When the reaction O-Sn(NMe2)3* + OH → O-Sn(NMe2)2(OH)* + NMe2 (ligand's substitution by a radical; following O-H* + Sn(NMe2)4 → O-Sn(NMe2)3* + HNMe2; the grafted Sn is bonded to one O of the surface) on SiO2(101) surface (α-cristobalite) bearing 4.9 OH/nm² as single silanols (1.63 nm² simulation cell) is calculated with r2SCAN+rVV10 (remark: an electron probably moves on adsorption; the saddle may be that of another motion; the surface has already gained unpaired spins), the ZPE contribution to the surface reaction barrier Ea, referenced to the adsorbed reactant is -0.02 eV. We ran r2SCAN+rVV10 on the etch step (*O)(*Si)(*SiCl)SiCl + Cl2(g) → (*O)(*Si)SiCl2 + *SiCl2 (Cl2 breaking the Si-Si dimer bond; O inserted in one of its back bonds) on Si(100)-(2×1), with one Cl on each dimer atom (1.18 nm² cell) and found that its zero-point contribution to the activation barrier measured from the adsorbed reactant is -0.02 eV, its change in zero-point energy from the separated reactants to the transition state is 0.00 eV and its ZPE correction to the reactant adsorption energy is 0.01 eV.